{"compound": "BiSbTe3", "system": "two-dimensional (2D) nanosheet, ε_biax = +3.2% in plane", "method": "DFT-LDA", "remark": "without LO-TO splitting", "highest optical phonon frequency at Γ [cm⁻¹]": 159}